| crystal | symmetry | system | method | remark | isotropic component of the aluminum-27 hyperfine interaction [MHz] | b(²⁷Al) = (A∥ − A_iso)/2 [MHz] |
|---|---|---|---|---|---|---|
| corundum (Al₂O₃) | - | point defect Feᵢ, charge +3, spin 1/2, about Ci symmetry, nucleus: Al with 6 O at 1.80 to 1.97 Å and 1 Fe at 2.27 Å, 2.27 Å from the atom with the most spin, mean of 2 alike | PBEsol on HSE06 geometries | the isotropic part lacks core polarization | -4.53 | 1.18 |
| anatase TiO2 | I41/amd | Al on Ti's site, charge +1, spin 1, about Cs symmetry, nucleus: Al with 6 O at 1.87 to 2.06 Å, part of the defect, 1.98 Å from the atom with the most spin | HSE06 | a lower, rearranged state exists; the isotropic part lacks core polarization | -15.5 | -0.54 |
| quartz (SiO₂) | P3₂21, trigonal | point defect Al_{Si}, charge 0, spin 1/2, about C1 symmetry, nucleus: Al with 4 O at 1.69 to 1.83 Å, part of the defect, 1.83 Å from the atom with the most spin | HSE06 | HSE06, which gave the structure, may spread the hole too far; the isotropic part lacks core polarization | -23.4 | 0.76 |
| wurtzite AlN | - | point defect Ge_{Al}, charge 0, spin 1/2, about Cs symmetry, nucleus: Al with 4 N at 1.89 to 1.90 Å, 5.2 Å from the atom with the most spin | r2SCAN on HSE06 geometries | this charge is never the stable one; rough, as it's sensitive to the k-mesh; the isotropic part lacks core polarization | 9.03 | 0.25 |
| c-Si | - | Crᵢ–Al_{Si} complex, charge 0, spin 5/2, about C3v symmetry, nucleus: Al with 4 Si at 2.36 to 2.49 Å and 1 Cr at 2.51 Å, part of the defect, 2.51 Å from the atom with the most spin | r2SCAN on HSE06 geometries | the isotropic part lacks core polarization | -4.91 | -0.09 |
| monoclinic HfO₂ | P2₁/c, monoclinic | N_{O}–Al_{Hf} complex, charge -1, spin 1/2, on the O site with 3 Hf at a mean 2.08 Å, about C1 symmetry, nucleus: Al with 5 O at 1.85 to 2.12 Å and 1 N at 1.99 Å, part of the defect, 1.99 Å from the atom with the most spin | DD-PBE0 on HSE06 geometries | this charge is never the stable one; the isotropic part lacks core polarization | -34.1 | 0.61 |
| wurtzite GaN | P6₃mc, hexagonal | V_{Ga}–Al_{Ga} complex, charge -2, spin 1/2, about C1 symmetry, nucleus: Al with 4 N at 1.80 to 1.92 Å, part of the defect, 3.88 Å from the atom with the most spin | r2SCAN on HSE06 geometries | the isotropic part lacks core polarization | -1.66 | 0.28 |